Computed values

Within PBE, Sr3Zr2NbO9 (P-3m1) (remark: doubtful: the cell and its end members may not have kept one structure) is found to have a mixing energy relative to SrNbO3 and SrZrO3 in the Pm-3m structure of 18.23 meV per atom.